DFT results

We ran DFT (r2SCAN) on one additional H atom incorporated in an amorphous W2C matrix (most favorable site in a single supercell, 1.88, 1.93 and 2.00 Å from nearby W atoms, zero-point energy not included) (remark: not checked against measurements; a learned potential made the glass) and found that its solution energy at the most stable site (per atom, from H2 gas) is 0.01 eV.
When one additional Ar atom incorporated in an amorphous Ti35Al15N50 matrix (averaged over cells, excluding ZPE) is calculated with DFT (r2SCAN) (remark: not checked against measurements; a site's energy may be too low, if the glass itself settled; a cell of the glass isn't fully settled; a most stable site has a host atom moved to another place, and a lower one may have been missed; the glass itself settled at a site, which makes this unsure; a learned potential made the glass), the solution energy at the most stable site (per atom, from Ar gas) is 2.42 eV.
When an extra F atom in amorphous W2C (in one cell, at the most stable site, with nearby atoms W 2.01, W 2.16, C 2.45 Å away, without zero-point energy) is calculated with DFT (r2SCAN) (remark: not checked against measurements; a most stable site has a host atom moved to another place, and a lower one may have been missed; a learned potential made the glass), the solution energy at the most stable site (per atom, from F2 gas) is -2.12 eV.
We ran PBEsol on rescaled r2SCAN geometries on one additional Ar atom incorporated in an amorphous WN matrix (in one cell, at the most stable site, with nearby atoms W 2.54, N 2.64, N 2.68, N 2.69, W 3.02, W 3.19 Å away, without zero-point energy) (remark: not checked against measurements; a most stable site has a host atom moved to another place, and a lower one may have been missed; a learned potential made the glass) and found that its solution energy at the most stable site (per atom, from Ar gas) is 2.97 eV.
We ran DFT (r2SCAN) on an extra O atom in amorphous Ni50Ta50 (in one cell, at the most stable site, with nearby atoms Ta 2.06, Ta 2.10, Ta 2.18, Ta 2.20, Ta 2.31 Å away, without zero-point energy) (remark: not checked against measurements; the glass itself settled at a site, which makes this unsure; a most stable site has a host atom moved to another place, and a lower one may have been missed; a learned potential made the glass) and found that its solution energy at the most stable site (per atom, from triplet O2 gas) is -4.18 eV.
We ran PBEsol on rescaled r2SCAN geometries on one additional He atom incorporated in an amorphous MoN matrix (averaged over cells, excluding ZPE) (remark: not checked against measurements; a learned potential made the glass) and found that its solution energy at the most stable site (per atom, from He gas) is 0.91 eV.
We ran DFT (r2SCAN) on one additional B atom incorporated in an amorphous W2N matrix (in one cell, at the most stable site, with nearby atoms W 2.14, W 2.19, W 2.20, W 2.29, W 2.29, W 2.37, W 2.49 Å away, without zero-point energy) (remark: not checked against measurements; the glass itself settled at a site, which makes this unsure; a most stable site has a host atom moved to another place, and a lower one may have been missed; a learned potential made the glass) and found that its solution energy at the most stable site (per atom, from α-rhombohedral B) is -1.40 eV.
When an extra N atom in amorphous Ti35Al15N50 (mean over cells, without zero-point energy) is calculated with PBEsol on rescaled r2SCAN geometries (remark: not checked against measurements; a learned potential made the glass), the solution energy at the most stable site (per atom, from N2 gas) is -2.03 eV.
We ran PBEsol on rescaled r2SCAN geometries on one additional Br atom incorporated in an amorphous WN matrix (in one cell, at the most stable site, with nearby atoms W 2.55, W 2.73, N 2.79, N 2.81, W 2.84, N 2.88 Å away, without zero-point energy) (remark: not checked against measurements; a most stable site has a host atom moved to another place, and a lower one may have been missed; a learned potential made the glass) and found that its solution energy at the most stable site (per atom, from Br2 gas) is 0.29 eV.
When one additional O atom incorporated in an amorphous Ti42C17N41 matrix (one simulation cell, energetically preferred site, four Ti atoms at 1.87, 1.99, 2.01 and 2.25 Å, ZPE neglected) is calculated with DFT (r2SCAN) (remark: not checked against measurements; a learned potential made the glass), the solution energy at the most stable site (per atom, from triplet O2 gas) is -3.91 eV.
We ran RPBE on rescaled r2SCAN geometries on one additional C atom incorporated in an amorphous TiN matrix (averaged over cells, excluding ZPE) (remark: not checked against measurements; a site's energy may be too low, if the glass itself settled; a most stable site has a host atom moved to another place, and a lower one may have been missed; a learned potential made the glass) and found that its solution energy at the most stable site (per atom, from diamond) is -0.47 eV.
When one additional O atom incorporated in an amorphous W2C matrix (averaged over cells, excluding ZPE) is calculated with RPBE on rescaled r2SCAN geometries (remark: not checked against measurements; a most stable site has a host atom moved to another place, and a lower one may have been missed; a learned potential made the glass), the solution energy at the most stable site (per atom, from triplet O2 gas) is -1.89 eV.